DFT results

## Hg3ZnCdSeTe4 (Cm, no. 8)
DFT (r2SCAN) results
energy of mixing from Hg3Zn2SeTe4 and Hg3Cd2SeTe4 in the Cm structure: -2.776 meV/atom